{"compound": "monoclinic K2 Rh2 S3 Se1", "space_group": "Cm", "method": "LAK", "remark": "doubtful: it includes the strain energy of another functional's geometry", "energy of mixing from KRhSe2 and KRhS2 in the P-3m1 structure [meV/atom]": 7.995}
{"compound": "monoclinic K1 Rh1 S1 Se1", "space_group": "C2/m", "method": "LAK", "remark": "doubtful: it includes the strain energy of another functional's geometry", "energy of mixing from KRhSe2 and KRhS2 in the P-3m1 structure [meV/atom]": 11.75}